Task: estimate the r²SCAN result for the (01-18) surface of ZnGaPS [R3m].
Answer: specific surface energy 0.72 J m⁻²